First-principles data

Formula  Case  Functional  Remark  Result
θ-TaN(0001) with a full layer of NH in the next N sites and adsorbed SiF4  molecular adsorption, coverage 1.12 nm⁻²  vdW-DF2  not checked against measurements; an idealized termination  adsorption energy (negative if bound) -0.23 eV
TiF4 adsorbate on TiN(111) capped with a saturated NH layer in place of the next N layer  molecular adsorption, coverage 1.08 nm⁻²  r2SCAN+rVV10  not checked against measurements; an idealized termination  adsorption energy (negative if bound) -0.77 eV
SiMeCl3 adsorbed on α-cristobalite SiO2(101) with 4.9 single silanols per nm²  molecular adsorption, coverage 0.61 nm⁻²  rev-vdW-DF2//r2SCAN+rVV10  the same calculation in r2SCAN+rVV10 missed its lab check  adsorption energy (negative if bound) -0.42 eV
SiF3CH3 adsorbed on the Ru(0001) surface  -  r2SCAN+rVV10//rev-vdW-DF2  the same calculation in rev-vdW-DF2 missed its lab check  adsorption energy (negative if bound) -0.44 eV; formation energy (against CH4(g), SiH4(g), HF(g) and H2(g)) -4.56 eV
surface-bound SiCl2I2 on silicon-terminated TaSi2(10-12)  -  r2SCAN+rVV10//rev-vdW-DF2  the same calculation in rev-vdW-DF2 missed its lab check  adsorption energy (negative if bound) -0.57 eV; formation energy (against HCl(g), SiH4(g), HI(g) and H2(g)) -3.56 eV
AlH2(N(CH3)2) on the Al/Co-terminated CoAl(110) surface  -  r2SCAN+rVV10//rev-vdW-DF2  the same calculation in rev-vdW-DF2 missed its lab check; the slab's lower magnetic state isn't used  adsorption energy (negative if bound) -4.09 eV; formation energy (against Al(s), CH4(g), NH3(g) and H2(g)) -1.35 eV
SiMe3(OEt) adsorbed on 4H-SiC(0001), with one OH on each top Si atom  molecular adsorption, coverage 1.02 nm⁻²  RPBE-D3//r2SCAN+rVV10  not checked against measurements; an idealized termination  adsorption energy (negative if bound) -0.52 eV
adsorbed SiH4 on Ir(111) with preadsorbed Si at 7.8 atoms/nm²  A = 1.03 nm²  r2SCAN+rVV10//rev-vdW-DF2  the same calculation in rev-vdW-DF2 missed its lab check on clean surfaces  adsorption energy (negative if bound) -0.24 eV
AlMe3 adsorbed on bare Cu(111)  coverage 1.14 per nm², intact  r2SCAN+rVV10  this method missed its lab check; counts from the monomer, though the vapour can be largely dimers  adsorption energy (negative if bound) -1.10 eV
atomic S on the H-terminated Si(111) surface, with every outermost Si atom capped by one H  areal density of adsorbates: 0.87 nm⁻²  HSE06-D3//r2SCAN+rVV10  not checked against measurements; at best metastable, as a reacted form is lower in r2SCAN+rVV10; a bond of the surface opens  adsorption energy (negative if bound) -3.11 eV
adsorbed MoOI on Mo(110) with preadsorbed O at 6.2 atoms/nm²  A = 1.12 nm²  RPBE//rev-vdW-DF2  the same calculation in rev-vdW-DF2 missed its lab check on clean surfaces; the layer rearranges into a higher form than its reference, and a lower one may exist  adsorption energy (negative if bound) -3.74 eV; change in adsorption energy from the clean surface (positive if weaker) 1.18 eV
single O atom on clean rutile-phase SnO2(110)  areal density of adsorbates: 0.78 nm⁻²  HSE06-D3//r2SCAN+rVV10  not checked against measurements; depends on the slab's thickness  adsorption energy (negative if bound) -2.00 eV; adsorption energy (against half a free O2 molecule) 0.71 eV
WF6 adsorbed on hydroxylated bixbyite In2O3(111), with 3.4 bridging OH per nm²  coverage 0.56 per nm², intact  HSE06-D3//r2SCAN+rVV10  not checked against measurements; at best metastable, as a reacted form is lower in r2SCAN+rVV10; a bond of the surface opens  adsorption energy (negative if bound) -1.96 eV
Co(CO)4 adsorbed on the Co(0001) surface  -  rev-vdW-DF2  this method missed its lab check; a ligand is bound by another atom than usual  adsorption energy (negative if bound) -3.64 eV; formation energy (against Co(s), CH4(g), H2O(g) and H2(g)) 5.01 eV
MeCHO adsorbed on hydroxylated monoclinic ZrO2(-111), with 4.5 bridging OH per nm²  molecular adsorption, coverage 0.75 nm⁻²  ωB97M-V//r2SCAN+rVV10  not checked against measurements; a bond of the surface opens  adsorption energy (negative if bound) -1.32 eV
HNMe2 adsorbed on bare β-Ga2O3(010)  molecular adsorption, coverage 0.73 nm⁻²  rev-vdW-DF2//r2SCAN+rVV10  the surface is metastable, as it has a lower form  adsorption energy (negative if bound) -2.08 eV
HfI4/a-Si3N4 (4.3 NH2 nm⁻², 4.3 NH nm⁻²)  molecular adsorption, coverage 0.86 nm⁻²  RPBE-D3//r2SCAN+rVV10  not checked against measurements; one small patch, and a learned potential made the glass; the surface is metastable, as it has a lower form; at best metastable, as a reacted form is lower in r2SCAN+rVV10  adsorption energy (negative if bound) -1.82 eV
Hf(NMe2)4 adsorbed on bare Ni(111)  coverage 1.20 per nm², intact  vdW-DF2  the same calculation in r2SCAN+rVV10 missed its lab check  adsorption energy (negative if bound) -1.50 eV
adsorbed TaF5 on bare Rh(111)  molecular adsorption, coverage 1.01 nm⁻²  vdW-DF2  the same calculation in r2SCAN+rVV10 missed its lab check; counts from the monomer, though the vapour can be largely dimers  adsorption energy (negative if bound) -0.53 eV
CF4 on the AlN(0001) surface with 3/4 ML NH2 and 1/4 ML NH3 on the top Al atoms  molecular adsorption, coverage 1.00 nm⁻²  r2SCAN+rVV10  not checked against measurements; the slab has an unscreened polarization field  adsorption energy (negative if bound) -0.22 eV
SiMe3(NHSiMe3) adsorbed on bare α-Al2O3(0001)  molecular adsorption, coverage 0.73 nm⁻²  rev-vdW-DF2//r2SCAN+rVV10  not checked against measurements  adsorption energy (negative if bound) -1.72 eV
HCHO(ads) on the mixed Sc–Si termination of ScSi(010) (unit cell edges c < a < b)  -  r2SCAN+rVV10//rev-vdW-DF2  the same calculation in rev-vdW-DF2 missed its lab check  adsorption energy (negative if bound) -2.30 eV; formation energy (against CH4(g), H2O(g) and H2(g)) 0.31 eV
CH3(ads) on β-Mo2N(001) (Mo/N-term.)  -  rev-vdW-DF2  this method missed its lab check  adsorption energy (negative if bound) -2.27 eV; formation energy (against CH4(g) and H2(g)) 0.19 eV
adsorbed MoO2Cl2 on an unsupported MoS2 monolayer  molecular adsorption, coverage 0.72 nm⁻²  RPA@PBEsol//r2SCAN+rVV10  not checked against measurements  adsorption energy (negative if bound) -0.38 eV